Q: What does r2SCAN+rVV10 give for RbTl2PaCl8 (P2/m)?
A: The mh at 4° to [001] is 3.4 mₑ, the m*h,b is 13 mₑ and the effective mass of holes at 4° to the bc-plane normal is 26 mₑ.

Task: estimate the r2SCAN+rVV10 result for C7H6O2S5 (P21).
Answer: number of 2p electrons per carbon atom in filled states 2.5, occupied C 2p band center relative to the valence band maximum -6.17 eV, number of 1s electrons per hydrogen atom in filled states 0.6, occupied H 1s band center relative to the valence band maximum -5.98 eV, number of 2p electrons per oxygen atom in filled states 4.2 and occupied O 2p band center relative to the valence band maximum -4.71 eV

Task: estimate the r2SCAN+U result for LaCrWO6 (P-31c).
Answer: Curie–Weiss temperature 16 K

Q: What does DFT-r2SCAN give for ordered Cd0.8Zn0.2F2 (R-3m)?
A: The electron DOS effective mass is 0.42 mₑ, the effective density of states in the conduction band at 300 K is 6.9e+18 per cm³, the energy of the next conduction band above the lowest one is 0.95 eV, the effective mass of a hole (m*h) is 10 mₑ, the valence-band density-of-states effective mass is 15 mₑ and the effective DOS Nv (T = 300 K) is 1.5e+21 per cm³.

Q: What does DFT-r2SCAN give for La4TaN5 (I4)?
A: The optical reflectivity R at 450 nm is 22 %, the optical reflectivity R at 550 nm is 17 %, the optical reflectivity R at 633 nm is 14 % and the optical reflectivity R at 650 nm is 14 %.

Task: estimate the DFT-r2SCAN result for CaPdIrO6 (P-31c).
Answer: bulk modulus K 109 GPa

Task: estimate the DFT-r2SCAN result for YPtCuGa2 (P4/nmm).
Answer: bulk modulus K 120 GPa

Task: estimate the DFT-r2SCAN result for Ba2In7Ge (P-4m2).
Answer: number of 5p electrons per barium atom in filled states 6.0, barium 5p band centre (filled states only, Fermi level at zero) -14.40 eV, number of 5s electrons per indium atom in filled states 1.1, indium 5s band centre (filled states only, Fermi level at zero) -5.79 eV, number of 5p electrons per indium atom in filled states 2.2 and indium 5p band centre (filled states only, Fermi level at zero) -2.99 eV